Calculated properties

## thortveitite-type Ge2O7Sc2 (110), 10.3 Å film
HSE06 hybrid DFT results
surface energy σ: 0.87 J/m2

## tetragonal B2V3 (space group P4/mbm), vanadium-site scandium (Sc(V)) (12-fold site), 1 in 18
HSE03 results
density of states within about 0.4 eV of the Fermi energy: 0.366 states/eV per atom